Calculated properties

We ran hybrid DFT (HSE06) on m-phase HfO2 (P21/c), Mg dopant at 3.12% of cation sites, O vacancies at 1.56% (charge-compensating) and 3.12% (uncompensated) of O sites (stress-free, Hf31MgO61 SQS supercell, one configuration) (remark: not checked against measurements) and found that its shortest edge of the pseudocubic cell is 5.124 Å, its middle edge of the pseudocubic cell is 5.165 Å and its longest edge of the pseudocubic cell is 5.282 Å.

When ZrO2 (polar orthorhombic Pca2₁) doped with In on 6.25% of the cation sublattice and charge-balanced by vacancies on 1.56% of O sites (lattice-matched to the polar phase's (111) plane under +2% biaxial strain, own minimum-energy orientation, cation disorder from a single Zr30In2O63 SQS) is calculated with DFT (r2SCAN) (remark: not checked against measurements), the shortest edge of the pseudocubic cell is 5.121 Å, the middle edge of the pseudocubic cell is 5.136 Å and the longest edge of the pseudocubic cell is 5.339 Å.

We ran DFT (LDA) on antipolar orthorhombic (Pbca) HfO2 with Gd on 6.25% of the cation sites and compensating vacancies on 1.56% of the O sites (clamped to the polar phase's (111) plane at -2% biaxial strain, in its own lowest orientation, one quasi-random Hf30Gd2O63 cell) (remark: not checked against measurements) and found that its shortest edge of the pseudocubic cell is 4.957 Å, its middle edge of the pseudocubic cell is 4.995 Å and its longest edge of the pseudocubic cell is 5.143 Å.

We ran r2SCAN+rVV10 on polar orthorhombic (Pca21) HfO2 with Be on 3.12% of the cation sites and compensating vacancies on 1.56% of the O sites (clamped to the polar phase's (111) plane at +2% biaxial strain, in its own lowest orientation, one quasi-random Hf31BeO63 cell) (remark: not checked against measurements) and found that its shortest edge of the pseudocubic cell is 5.060 Å, its middle edge of the pseudocubic cell is 5.077 Å and its longest edge of the pseudocubic cell is 5.279 Å.

When P21/c monoclinic ZrO2 with cation-site La (6.25%) and anion-site Cl (3.12%) (stress-free, Zr30La2O62Cl2 SQS supercell, one configuration) is calculated with hybrid DFT (HSE06) (remark: not checked against measurements), the shortest edge of the pseudocubic cell is 5.193 Å, the middle edge of the pseudocubic cell is 5.298 Å and the longest edge of the pseudocubic cell is 5.322 Å.

We ran DFT-PBEsol on polar orthorhombic (Pca21) ZrO2 with Gd on 12.5% of the cation sites and compensating vacancies on 3.12% of the O sites (clamped to the polar phase's (111) plane at 0% biaxial strain, in its own lowest orientation, one quasi-random Zr28Gd4O62 cell) (remark: not checked against measurements) and found that its shortest edge of the pseudocubic cell is 5.104 Å, its middle edge of the pseudocubic cell is 5.160 Å and its longest edge of the pseudocubic cell is 5.274 Å.

We ran r2SCAN+rVV10 on ZrO2:(La,Ta) in the polar Pca2₁ phase, on 6.25% and 6.25% of cation sites respectively (lattice-matched to the polar phase's (001) plane under +2% biaxial strain, own minimum-energy orientation, cation disorder from a single Zr28La2Ta2O64 SQS) (remark: not checked against measurements) and found that its shortest edge of the pseudocubic cell is 5.036 Å, its middle edge of the pseudocubic cell is 5.199 Å and its longest edge of the pseudocubic cell is 5.396 Å.

When ZrO2 (polar orthorhombic Pca2₁) doped with Ga on 12.5% of the cation sublattice and charge-balanced by vacancies on 3.12% of O sites (lattice-matched to the polar phase's (001) plane under -2% biaxial strain, own minimum-energy orientation, cation disorder from a single Zr28Ga4O62 SQS) is calculated with DFT (r2SCAN) (remark: not checked against measurements), the shortest edge of the pseudocubic cell is 4.953 Å, the middle edge of the pseudocubic cell is 5.177 Å and the longest edge of the pseudocubic cell is 5.305 Å.

When P21/c ZrO2 with 6.25% of the cations replaced by Eu, charge-balanced by O vacancies at 1.56% site concentration (stress-free, Zr30Eu2O63 SQS supercell, one configuration) is calculated with DFT (r2SCAN) (remark: not checked against measurements), the shortest edge of the pseudocubic cell is 5.195 Å, the middle edge of the pseudocubic cell is 5.234 Å and the longest edge of the pseudocubic cell is 5.364 Å.

When lanthanum and phosphorus co-doped tetragonal-phase HfO2 (P42/nmc), at 6.25% and 6.25% of cation sites, respectively (stress-free, Hf28La2P2O64 SQS supercell, one configuration) is calculated with DFT-PBEsol (remark: not checked against measurements; the tetragonal cell is distorted, and is tetragonal only on average), the shortest edge of the pseudocubic cell is 5.084 Å, the middle edge of the pseudocubic cell is 5.109 Å and the longest edge of the pseudocubic cell is 5.190 Å.

We ran DFT (r2SCAN) on Nd-doped antipolar orthorhombic Pbca HfO2 with 6.25% Nd on the cation sites and 1.56% charge-compensating O vacancies on the O sites (lattice-matched to the polar phase's (111) plane under -2% biaxial strain, own minimum-energy orientation, cation disorder from a single Hf30Nd2O63 SQS) (remark: not checked against measurements) and found that its shortest edge of the pseudocubic cell is 4.995 Å, its middle edge of the pseudocubic cell is 5.062 Å and its longest edge of the pseudocubic cell is 5.222 Å.

We ran r2SCAN+rVV10 on P21/c HfO2 with 12.5% of the cations replaced by Y, charge-balanced by O vacancies at 3.12% site concentration (lattice-matched to the polar phase's (001) plane under -2% biaxial strain, own minimum-energy orientation, cation disorder from a single Hf28Y4O62 SQS) (remark: not checked against measurements) and found that its shortest edge of the pseudocubic cell is 4.956 Å, its middle edge of the pseudocubic cell is 5.139 Å and its longest edge of the pseudocubic cell is 5.378 Å.